DFT results

## atomic H adsorbed on Al/Ni-terminated NiAl(110) precovered with 2.4 dmap per nm², 1.64 nm² cell, dmap: 1-dimethylamino-2-propoxide
r²SCAN+rVV10//rev-vdW-DF2 results
remark: the same calculation in rev-vdW-DF2 missed its lab check on clean surfaces; the layer rearranges into a lower form than its reference; the clean surface's cell may differ in width
shift in adsorption energy vs. the clean surface (positive if weaker): -0.02 eV

## CoCl2* on Al/Co-terminated CoAl(110) precovered with 6.6 H*/nm², supercell area of 0.91 nm²
optB88-vdW//rev-vdW-DF2 results
remark: the same calculation in rev-vdW-DF2 missed its lab check on clean surfaces; it may split as it lands
shift in adsorption energy vs. the clean surface (positive if weaker): 0.25 eV